Calculated properties

- tetragonal YOCl, shear strain of +2.25% between the [001] and [100] directions: DFT (r2SCAN) lowest optical-branch frequency at the BZ center (negative for an imaginary mode) 98.60 cm^-1, orientationally averaged electronic relative permittivity ε_r,∞ 3.978, n_∞ (orientational average) 1.995
- RuGe (space group Pm-3m), -2.4% uniaxial strain along [001]: PET-OMat-S (machine-learned potential) lowest optical-branch frequency at the BZ center (negative for an imaginary mode) 161.7 cm^-1
- Sn2Si5 (space group No. 160): PET-OMAD-S (machine-learned potential) lowest optical-branch frequency at the BZ center (negative for an imaginary mode) 29.63 cm^-1
- YPaO4 (space group No. 141): DFT (PBEsol) lowest optical-branch frequency at the BZ center (negative for an imaginary mode) 137.8 cm^-1, orientationally averaged electronic relative permittivity ε_r,∞ 5.485, n_∞ (orientational average) 2.342, optical anisotropy Δn (n_e − n_o) 0.052
- Be3ZnO3Se (space group No. 6): AM05 (remark: doubtful) lowest optical-branch frequency at the BZ center (negative for an imaginary mode) 74.94 cm^-1
- Ca2SnZrO6 (space group No. 225), pressure: 15 GPa: PET-MAD-S 1.6+D3(BJ) (machine-learned potential) lowest optical-branch frequency at the BZ center (negative for an imaginary mode) -277.4 cm^-1
- t-HfO2: DFT (PBE) (remark: doubtful) lowest optical-branch frequency at the BZ center (negative for an imaginary mode) 42.20 cm^-1
- InB3N4 (space group P-43m): GFN1-xTB (tight binding) lowest optical-branch frequency at the BZ center (negative for an imaginary mode) 252.1 cm^-1
- Ag2HgSn (space group No. 216): PET-OMAD-S (machine-learned potential) lowest optical-branch frequency at the BZ center (negative for an imaginary mode) 67.79 cm^-1
- Ga3AlP2Sb2 (space group No. 25): PET-OMAD-S (machine-learned potential) lowest optical-branch frequency at the BZ center (negative for an imaginary mode) 51.70 cm^-1
- CuPt-ordered Ga2PAs, (11-20)-plane biaxial strain: +1.5%: vdW-DF2 lowest optical-branch frequency at the BZ center (negative for an imaginary mode) 68.19 cm^-1
- TiSiO4 (space group No. 69): rigid-ion Morse (force field) lowest optical-branch frequency at the BZ center (negative for an imaginary mode) -48.86 cm^-1
- B1 LaAs, uniaxially strained by +1% along [111], zero transverse strain: revPBE+D3(BJ) lowest optical-branch frequency at the BZ center (negative for an imaginary mode) 139.3 cm^-1
- InAlN2 (space group No. 123): PET-MAD-S 1.6+D3(BJ) (machine-learned potential) lowest optical-branch frequency at the BZ center (negative for an imaginary mode) -131.7 cm^-1
- LiHgP (space group No. 216), (111)-plane biaxial strain: +1%: DFT-LDA lowest optical-branch frequency at the BZ center (negative for an imaginary mode) 160.7 cm^-1
- CaCd2As2 (space group P-3m1), -1.5% biaxial strain in the (0001) plane: PBEsol+D3(BJ) lowest optical-branch frequency at the BZ center (negative for an imaginary mode) 71.14 cm^-1